First-principles data

Ga4AlInN2As4 [P1] was studied in r2SCAN+rVV10 (remark: doubtful: it includes the strain energy of another functional's geometry), where its heat of formation equals -0.35 eV atom⁻¹.

Cu₃AuO₂ [#3] was studied in MACE-MPA-0 (machine-learned potential), where its softest optical mode frequency at q = 0 (negative if unstable) equals 30.42 cm-1.